Simulation summary

| formula | space group | case | theory | remark | result |
|---|---|---|---|---|---|
| Ca2MgZn3 | R-3m | - | GGA-PBEsol | - | density of states N(E) averaged over approximately EF ± 0.4 eV 0.588 states/eV per atom |
| (110)-oriented cubic CuPdScSn surface | No. 216 | 6.8 Å film | HSE | - | workfunction 4.17 eV |
| Pb2Si7C | Cm | - | r²SCAN | - | density of states N(E) averaged over approximately EF ± 0.4 eV 0.149 states/eV per atom |
| Pd8AgZn2 | - | (010) film, about 10 Å thick (on the ordered crystal's own axes) | vdW-DF-cx | - | workfunction 4.90 eV |
| 6H-BaFeO3 | P63/mmc | Ru substituting for Fe (site 2 of 2), 1 in 6 | HSE | doubtful: it includes the strain energy of another functional's geometry | substitution energy E_sub -0.20 eV |
| (010)-oriented orthorhombic Hg3SeTe2 surface | No. 44 | 13.6 Å film | r²SCAN | - | mean distance to the closest neighbouring atom 2.719 Å; extent of the slab's atomic coordinates along the surface normal 11.83 Å; shortest interatomic distance 2.615 Å |
| tetragonal AgPd12Sn3 | No. 123 | Pb incorporated on the Sn sublattice (site 1 of 2), 1 in 6 | r2SCAN+SOC | doubtful: it includes the strain energy of another functional's geometry | substitution energy E_sub 0.83 eV |
| triclinic CoI10Y6 | No. 2 | neutral Li interstitial, 34-atom cell | r2SCAN+rVV10 | - | total magnetic moment per cell 1 μB; largest local spin magnetic moment μ_spin 0.483 μB |
| monoclinic Fe2O7P2 | No. 12 | - | PBEsol+SOC | - | largest local spin magnetic moment μ_spin 3.610 μB; highest atom-resolved orbital moment mL in absolute value 0.042 μB |
| orthorhombic Br2CuLi4N | No. 71 | S incorporated on the Br sublattice, 1 in 10 | r2SCAN+D3(BJ) | - | substitution energy E_sub 0.37 eV |
| (110)-oriented orthorhombic AuCaZn3 surface | No. 63 | 20.5 Å film | vdW-DF3-opt2 | doubtful: it includes the strain energy of another functional's geometry | specific surface energy 0.89 J m-2 |
| Ba2PtGa | R3m | (11-20) surface, 9.0 Å film | r²SCAN | - | specific surface energy 0.48 J m-2 |